Calculated properties

At the DD-PBE0 on HSE06 geometries level, N on O's site next to N on O's site in rutile GeO2 (P42/mnm) (charge 0, spin 1, about C2h symmetry) shows a net spin on all the Ge atoms of -0.04 electrons, a net spin on all the N atoms of 1.80 electrons and a net spin on all the O atoms of 0.24 electrons. According to HSE06-D3(BJ) on r2SCAN+rVV10 geometries, a parallel bilayer of MgCl2 on PtSe2 midway between AbC AbC and AbC BcA stacking (sites lettered from the bottom, anions in capitals, strained to a common lattice) (remark: not checked against measurements; sensitive to the layer spacing, which this method didn't relax) has an energy relative to AbC AbC stacking of 18.05 meV per unit cell. According to hybrid DFT (HSE06), C on O's site in hexagonal La2O3 (P-3m1) (net spin 0 μB at charge +6 and 1 μB at charge +5, in a metastable form at charge +5) (remark: it has rearranged away from the named sites; one charge is never the lowest (negative U); an unsure charge correction; one vibration describes it poorly; the host also self-traps holes; such barriers missed their lab check, and real ones can be far lower) has a Marcus capture barrier (hole capture at charge +5) of 1.15 eV. At the DFT (r2SCAN) level, interstitial carbon near the interface of nitridated SiO2 on 4H-polytype SiC(11-20) (0.9 Å into the 4H-SiC from interface 2, bonded to 1 C + 2 Si at charge +2, bonded to 4 Si at charge -2, Fermi level at the VBM of 4H-SiC, against graphite) (remark: one site in one model; the defect moves or rebonds away from this site; not checked against measurements) shows a formation energy (charge +1) of 4.02 eV and a formation energy (charge 0) of 4.84 eV. At the DFT (r2SCAN) level, a Ga atom (with a share of the trapped electrons; neighbours O at 1.86, 1.88 and 1.90 Å; nearest metal Zn at 2.45 Å; 1.64 Å from the defect) at an O vacancy (charge 0; the missing O was bonded to 1 Ga and 3 Zn; nearest metals Zn at 1.5 Å, Ga at 1.6 Å, Zn at 2.0 Å, Zn at 2.7 Å and Zn at 3.5 Å) in In-Ga-Zn oxide (amorphous, 1:3:6 metal atomic ratio) (remark: such values missed their lab check; a learned potential made the glass) shows a quadrupole coupling C_Q of ⁷¹Ga of 15.0 MHz and a field-gradient asymmetry η of 0.36. At the hybrid DFT (HSE06) level, substitutional C on the O site plus added H near the a-SiO2/a-InGaZnO4 heterointerface (interface model 2) (in the amorphous InGaZnO4, 1.9 Å away from interface 1) (remark: one site in one model; one charge is only metastable; the glass itself may hold the carrier; the passivant doesn't stay bonded at the defect; includes a wider rearrangement of the stack; an unsure charge correction; its depth differs with its charge; this method missed its lab check) shows a transition level above valence band of amorphous InGaZnO4 (+7/+5) of 3.23 eV and a transition level above valence band of amorphous InGaZnO4 (+7/-1) of 2.85 eV. According to DD-r2SCAN, Tc substituting for Zr in m-ZrO2 (spin magnetic moments of 1 and 0 μB in charge states -4 and -5, respectively) (remark: one charge is never the lowest (negative U)) has a transition level above valence band (-4/-5) of 5.31 eV and a transition level below conduction band (-4/-5) of 0.70 eV. At the HSE06 on r2SCAN geometries level, an In atom (bonded to 6 O; 3.82 Å from the defect) at an O vacancy holding two H (charge +2; as one H on metal and a hydroxyl; the missing O was bonded to 2 In and 1 Zn; nearest metals Zn at 1.9 Å, In at 2.3 Å, In at 2.5 Å, Zn at 2.7 Å and In at 3.4 Å) in amorphous indium zinc oxide with an atomic In:Zn ratio of 5:1 (remark: such values missed their lab check, which had only other elements; a learned potential made the glass) shows a quadrupole coupling C_Q of ¹¹⁵In of -119 MHz. At the r2SCAN+rVV10 level, the band of the skeletal bend at CH bonded to two C and Hf (mixed with the bend of CH bonded to two C and Hf; the highest in wavenumber of 3 such; 2 modes per cell) at the reacting site after the step Si-H* + Hf(MeCp)2Me(OMe) → Si-Hf(MeCp)2(OMe)* + CH4 on H-terminated Si(100)-(2×1) (one H per dimer atom) (1.2 nm² surface cell) (remark: the product may have lower forms) shows a share of the named motion in the band of 50 %. According to DFT (r2SCAN), a Ga atom (bonded to 5 O; to 6 O without the defect; 1.86 Å from the defect) at an O vacancy (charge +2; the missing O was bonded to 3 Ga; nearest metals Ga at 1.9 Å, Ga at 1.9 Å, Ga at 2.0 Å, Ga at 3.1 Å and Ga at 3.2 Å) in Ga2O3 with an amorphous structure (remark: such values missed their lab check; a learned potential made the glass) has a quadrupole coupling C_Q of ⁷¹Ga of 19.1 MHz and a field-gradient asymmetry η of 0.40. According to RPBE on r2SCAN geometries, vacancy-assisted Y migration in TaN (P-62m, hexagonal) (substitutional on the Ta site, paired with a Ta vacancy, chemical potentials limited by the elemental phases or spontaneous vacancy formation, competing compounds neglected) (remark: the same calculation in r2SCAN missed its lab check; may not be converged with the cell's size; diffusion in real samples may be far faster) has an activation energy of diffusion with equilibrium vacancies (Ta-rich) of 5.87 eV and an activation energy of diffusion with equilibrium vacancies (N-rich) of 3.91 eV. At the PBEsol ΔSCF on r2SCAN+rVV10 geometries level, an F atom (bonded to Si; one of 3 alike) of intact adsorbed SiF4 on fluorinated (-111) facet of m-HfO2 (θ_F = 18.3 nm⁻²) (coverage 0.76 × 10¹⁴ cm⁻²) (remark: not checked against measurements; the surface is metastable, as it has a lower form) shows a core-level F 1s binding-energy shift (relative to F bonded to Si in gaseous SiF4) of -0.50 eV.